Calculated properties

Formula, Case, Theory, Remark, Result
"GeCl₄/α-cristobalite SiO₂(101), single-silanol density 4.9 nm⁻²", "coverage 0.61 per nm², intact", ωB97M-V//r²SCAN+rVV10, the same calculation in r2SCAN+rVV10 missed its lab check, ΔE_ads (negative means binding) -0.47 eV
"tricarbonyl(2,3-dimethylbutadiene)ruthenium adsorbed on bare monoclinic WO3(001)", "coverage 0.92 per nm², intact", ωB97M-V//r²SCAN+rVV10, not checked against measurements, ΔE_ads (negative means binding) -1.03 eV
CO₂ adsorbed on a bare RuAl(110) slab, "coverage 1.00 per nm², intact", r²SCAN+rVV10, this method missed its lab check, ΔE_ads (negative means binding) -0.80 eV
H₂S on the fluorinated (001) surface of monoclinic ZrO₂ carrying 7.5 bridging F atoms per nm², "coverage 0.93 per nm², intact", rev-vdW-DF2//r²SCAN+rVV10, not checked against measurements, ΔE_ads (negative means binding) -0.77 eV
AlCl₃ adsorbate on Si(111) with a complete Si–H termination layer, "coverage 0.87 per nm², intact", ωB97M-V//r²SCAN+rVV10, "not checked against measurements; counts from the monomer, though the vapour can be largely dimers", ΔE_ads (negative means binding) -0.64 eV
CH4 adsorbed on Si-terminated IrSi(011) (axes b < a < c), -, rev-vdW-DF2, this method missed its lab check, binding energy to the surface (negative if bound) -0.15 eV
Cr(CO)6 adsorbed on bare C54-TiSi2(001), "coverage 0.64 per nm², intact", optB88-vdW, "not checked against measurements; the thin slab distorts; the surface is metastable, as it has a lower form", ΔE_ads (negative means binding) -2.64 eV
adsorbed Cl atom on Rh(211), -, r²SCAN+rVV10//rev-vdW-DF2, the same calculation in rev-vdW-DF2 missed its lab check; the slab's lower magnetic state isn't used, binding energy to the surface (negative if bound) -4.05 eV; formation energy ΔEf with respect to gaseous HCl and H₂ -1.78 eV
ZrCp(NMe2)3 adsorbed on β-Si3N4(0001) with 6.0 NH2 and 6.0 NH per nm², "coverage 0.67 per nm², intact", HSE06-D3//r²SCAN+rVV10, not checked against measurements, ΔE_ads (negative means binding) -0.97 eV
"H₂O/NiSi(010), clean surface, Pnma setting (b shortest)", "coverage 0.89 per nm², intact", RPBE, "not checked against measurements; the thin slab distorts; the surface is metastable, as it has a lower form", ΔE_ads (negative means binding) -0.27 eV
"bis(1-dimethylamino-2-methyl-2-propoxo)tin adsorbed on hydroxylated α-Al2O3(0001), with 15.3 bridging OH per nm²", "coverage 0.73 per nm², intact", rev-vdW-DF2//r²SCAN+rVV10, "not checked against measurements; partly dissociated, with a bond stretched by over 18%", ΔE_ads (negative means binding) -1.29 eV
"atomic N adsorbed on fluorinated anatase TiO2(101), with 5.2 terminal F and 5.2 bridging F per nm²", coverage 0.86 per nm², r²SCAN+rVV10, not checked against measurements; a bond of the surface opens, "ΔE_ads (negative means binding) -1.03 eV; adsorption energy E_ads, with ½ E(N₂) as the adsorbate reference 3.76 eV"
CO2 adsorbed on a free monolayer of WSe2, "coverage 0.66 per nm², intact", RPBE-D3//r²SCAN+rVV10, not checked against measurements, ΔE_ads (negative means binding) -0.19 eV
"CoCp(CO)2 adsorbed on chlorinated monoclinic HfO2(-111), with 2.3 terminal Cl and 6.9 bridging Cl per nm²", "coverage 0.76 per nm², intact", r²SCAN+rVV10, not checked against measurements, ΔE_ads (negative means binding) -0.57 eV
"MeOH adsorbed on GaN(0001), with OH on three in four of the top Ga atoms and H2O on the rest", "coverage 0.95 per nm², intact", r²SCAN+rVV10, "not checked against measurements; the slab has an unscreened polarization field; the surface is metastable, as it has a lower form", ΔE_ads (negative means binding) -0.80 eV
SiH4 adsorbed on Si-terminated CoSi2(111), -, r²SCAN+rVV10//rev-vdW-DF2, "the same calculation in rev-vdW-DF2 missed its lab check; an adsorbed state has a lower form, perhaps behind a barrier", binding energy to the surface (negative if bound) -0.21 eV
"atomic O adsorbed on hydroxylated β-Ga2O3(010), with 5.8 terminal OH and 5.8 bridging OH per nm²", coverage 0.73 per nm², RPBE-D3//r²SCAN+rVV10, "not checked against measurements; at best metastable, as a reacted form is lower in r2SCAN+rVV10; a bond of the surface opens", "ΔE_ads (negative means binding) -1.69 eV; adsorption energy E_ads, with ½ E(O₂) as the adsorbate reference 1.21 eV"
C2H4 adsorbed on Mo/Si-terminated tetragonal MoSi2(110), -, RPBE//rev-vdW-DF2, the same calculation in rev-vdW-DF2 missed its lab check, binding energy to the surface (negative if bound) -0.36 eV; formation energy ΔEf with respect to gaseous CH₄ and H₂ 2.06 eV
"SiH2I2 adsorbed on W(110), with half a layer of O in threefold hollows (2×1)", "coverage 0.88 per nm², intact", vdW-DF2, "not checked against measurements; at best metastable, as a reacted form is lower in r2SCAN+rVV10", ΔE_ads (negative means binding) -0.56 eV
SiH3N(C(CH3)(NCH3))(CH3) adsorbed on Ru(10-15), -, rev-vdW-DF2, this method missed its lab check, "binding energy to the surface (negative if bound) -4.70 eV; ΔE_form (ref. CH₄(g), NH₃(g), SiH₄(g), H₂(g)) -0.43 eV"
H₂S on AlN(0001) with the top Al atoms 75% OH- and 25% H₂O-covered, "coverage 1.00 per nm², intact", RPBE-D3//r²SCAN+rVV10, "not checked against measurements; the slab has an unscreened polarization field; the surface is metastable, as it has a lower form", ΔE_ads (negative means binding) -0.28 eV
"atomic H adsorbed on fluorinated hexagonal La2O3(0001), with 15.0 F per nm²", coverage 0.83 per nm², RPBE-D3//r²SCAN+rVV10, "not checked against measurements; one of several forms of this termination; the surface is metastable, as it has a lower form", "ΔE_ads (negative means binding) -0.86 eV; adsorption energy E_ads, with ½ E(H₂) as the adsorbate reference 1.43 eV"
AlBr₃ on the Al-terminated (110) surface of Al₃Ta, -, RPBE//rev-vdW-DF2, the same calculation in rev-vdW-DF2 missed its lab check, binding energy to the surface (negative if bound) -1.48 eV; formation energy w.r.t. Al(s) + HBr(g) + H₂(g) -4.39 eV
atomic fluorine adsorbed on iridium (111) with silicon preadsorbed at 16.5 atoms/nm², 1.03 nm² cell, rev-vdW-DF2, this method missed its lab check on clean surfaces; the layer has a lower arrangement that the search missed; the layer is metastable, binding energy to the surface (negative if bound) -5.59 eV; adsorption energy difference from the bare surface (positive if weaker) -1.95 eV